First-principles data

When Sb$_3$S$_2$ (R$\bar{3}$m) is calculated with PET-OMAD-S (machine-learned potential), the formation energy from the elements is -0.12 eV per atom.
When LiFeF$_6$ (R$\bar{3}$) is calculated with RPA@r²SCAN, the formation energy from the elements is -2.05 eV per atom.
When AgCoB (P4/nmm) is calculated with AM05 (remark: doubtful: it includes the strain energy of another functional's geometry), the formation energy from the elements is 0.01 eV per atom.
When W$_2$MoPt (P4/mmm) is calculated with GGA-PBEsol, the formation energy from the elements is -0.06 eV per atom.
We ran DFT-LDA on Rb$_2$PtS$_2$ (Immm) and found that its formation energy from the elements is -1.06 eV per atom.
When Fr2CuAgO4 (Amm2) is calculated with r²SCAN, the formation energy from the elements is -0.91 eV per atom.
When InGa3N2As2 (P3m1) is calculated with r²SCAN, the formation energy from the elements is -0.07 eV per atom.
We ran DFT-LDA on MgHfF$_6$ (Fm$\bar{3}$m) and found that its formation energy from the elements is -3.91 eV per atom.
When the barium lanthanum ruthenium oxide Ba2LaRuO6 (P-1) is calculated with GGA-PBEsol (remark: not the ground state), the formation energy from the elements is -2.46 eV per atom.
When PbSc2SnO6 (R3) is calculated with r²SCAN, the formation energy from the elements is -2.65 eV per atom.
When LiAlSn$_2$O$_6$ (R3) is calculated with SevenNet-l3i5 (machine-learned potential), the formation energy from the elements is -2.04 eV per atom.
When Zr$_2$CuZn$_6$ (P6/mmm) is calculated with SCAN (remark: doubtful: it includes the strain energy of another functional's geometry), the formation energy from the elements is -0.20 eV per atom.
We ran r²SCAN+rVV10 on LiCrSe$_2$ (R3m) and found that its formation energy from the elements is -1.07 eV per atom.
When LiBaAs (P-6m2) is calculated with PET-OMAD-S (machine-learned potential), the formation energy from the elements is -0.95 eV per atom.
We ran MS0 on Ba2SrMn2O8 (R-3m) and found that its formation energy from the elements is -2.56 eV per atom.
We ran PET-MAD-S 1.6 (machine-learned potential) on Mg$_3$WAs$_3$ (Cmcm) and found that its formation energy from the elements is -0.05 eV per atom.
When ZnCd$_5$Se$_2$Te$_4$ (P3m1) is calculated with r²SCAN, the formation energy from the elements is -0.61 eV per atom.
When Lu$_2$Te$_3$ (P2$_1$/m) is calculated with HSE, the formation energy from the elements is -1.55 eV per atom.
We ran SevenNet-l3i5 (machine-learned potential) on Ti$_4$Nb$_3$MoN$_4$ (I4mm) (remark: doubtful: it relaxed to a cell whose proportions differ from the given one's by over 8%) and found that its formation energy from the elements is -1.08 eV per atom.
When PbSiP$_2$ (I$\bar{4}$2d) is calculated with LAK (remark: doubtful: it includes the strain energy of another functional's geometry), the formation energy from the elements is -0.05 eV per atom.
When Ti$_2$Ru$_3$IrAl$_2$ (I$\bar{4}$m2) is calculated with AM05, the formation energy from the elements is -0.84 eV per atom.
We ran r²SCAN+D3(BJ) on Al4TeSeS2Br4 (P1) and found that its formation energy from the elements is -1.23 eV per atom.
We ran DFT-LDA on MgScIrGe (F$\bar{4}$3m) and found that its formation energy from the elements is -0.57 eV per atom.
We ran r²SCAN on Hf$_2$ZrN$_2$ (R3m) and found that its formation energy from the elements is -1.53 eV per atom.